DFT results

WMo2 (space group C2/m), (010) surface, 6.6 Å film by vdW-DF2 (remark: doubtful: it includes the strain energy of another functional's geometry) -> specific surface energy 2.62 J/m^2
B1 lead sulfide, (001) slab, film thickness 9.0 Å by PET-MAD-S 1.6 (machine-learned potential) -> specific surface energy 0.33 J/m^2
NiCoSi4 (space group R-3m), (11-20) surface, 5.7 Å film by GGA-PBE -> specific surface energy 1.57 J/m^2
cubic LiAgTe (space group F-43m, no. 216), (110) slab, film thickness 9.2 Å by PBE+D3(BJ) (remark: doubtful: it includes the strain energy of another functional's geometry) -> specific surface energy 0.51 J/m^2